Computed values

O8Si3Ti (space group P-6m2, No. 187) (P-6m2 order with 30% unlike pairs) was studied in DFT-r2SCAN (remark: doubtful: it includes the strain energy of another functional's geometry), where its ΔEf equals -3.0 eV atom⁻¹.
Within DFT-PBEsol, C4Si3Zr (space group P3m1, No. 156) is found to have a ΔEf of -0.1 eV atom⁻¹.
Within DFT-PBE, Ti5HfCN5 (space group Cm) is found to have a ΔEf of -1.6 eV atom⁻¹.
Within PET-MAD-S 1.6 (machine-learned potential), Al2BGaSb4 (space group P3m1, No. 156) is found to have a ΔEf of 0.0 eV atom⁻¹.